Computed values

According to DFT (r2SCAN), orthorhombic MgAu2Al2 [Pmmn, #59] has an unscreened Drude plasma frequency ħω_p of 6.62 eV, an unscreened plasma energy (minimum over polarisation directions) of 4.94 eV, a lowest-energy plasmon of 14.38 eV, a localised surface plasmon Q factor (−ε1/ε2) for 633 nm light of 0.33, a solar-weighted absorptance of an optically thick sample of 33 % and a T_lum (film thickness 10 nm) of 25 %.